Calculations on cubic PbSe(100) on trigonal CaMg2N2(0001) with r2SCAN+rVV10 with HSE06 band edges (remark: this method missed its lab check) yield a conduction-band edge of PbSe above that of CaMg2N2 of -2.93 eV. With r2SCAN with HSE06 band edges, we obtain for N_O in Bi2O6Sr (space group P-31m) a no. of unpaired electrons for defect charge +1 of 0.00.